Dy$_2$Co$_2$I [P6$_3$/mmc, hexagonal] by DFT-r2SCAN => elastic shear modulus 31 GPa, Young modulus 80 GPa
Mn3Ni2RhP3 [Amm2] by DFT-r2SCAN => surface energy γ of the lowest-energy face in its most stable termination 1.26 J/m^2, Φ (lowest-energy face, lowest-energy termination) 4.42 eV
YPd$_2$Si [Pnma, orthorhombic] by DFT-r2SCAN => mass density 7.82 g/cc, energy above the convex hull of competing phases -12 meV per atom, E$_{coh}$ 5.25 eV per atom, density of states at the Fermi level 0.36 per eV per atom
(001) ScTiO surface [P4/nmm, tetragonal] by DFT-r2SCAN => work function φ 1.59 eV
Sc$_4$Pt$_3$Cu [Pm, monoclinic] by DFT-r2SCAN => ΔE$_f$ -1.07 eV per atom
(201) FeRu surface [Pm-3m, cubic] by DFT-r2SCAN => work function φ 4.28 eV
MgHg$_2$Te$_3$ [Cc, monoclinic] by HSE06+D3 => computed smallest valence-to-conduction band separation at the same k-point 1.19 eV, computed fundamental gap including spin–orbit effects 0.90 eV, mass density 6.79 g/cc, energy above the convex hull of competing phases 33 meV per atom
Sr$_3$Ir [Cmcm, orthorhombic] by vdW-DF-cx => volume per atom 34.5 A^3/atom
LaRuSi$_3$ [I4mm, tetragonal] by DFT-r2SCAN => bulk elastic modulus 120 GPa
(11-20) ordered In$_{0.5}$Al$_{0.5}$N surface [P3m1, trigonal] by DFT-r2SCAN => surface energy 1.49 J/m^2
NeY$_4$Hf$_4$N$_7$ [R3m, rhombohedral], spin-restricted by DFT-r2SCAN => mass density 9.11 g/cc, E$_{coh}$ 6.12 eV per atom, density of states at the Fermi level 0.203 per eV per atom
GaSb (gallium antimonide), elements: metals by r²SCAN+rVV10 => minimum anti-site pair energy 1.40 eV
YWN$_2$ [P6$_3$/mmc, hexagonal] by DFT-r2SCAN => bulk elastic modulus 255 GPa
LiInO2 [I41/amd] by r²SCAN+rVV10 => bulk elastic modulus 113 GPa
LuRhO3 [Pnma] by DFT-r2SCAN => volume per atom 11.1 A^3/atom
B1 magnesium sulfide by DFT-r2SCAN => mass density 2.67 g/cc, energy above the convex hull of competing phases -843 meV per atom, E$_{coh}$ 4.00 eV per atom [experimental value: density 2.68 g/cm³ (cubic, theoretical density), cohesive energy 739 kJ/mol, or 3.83 eV per atom (heats of formation)]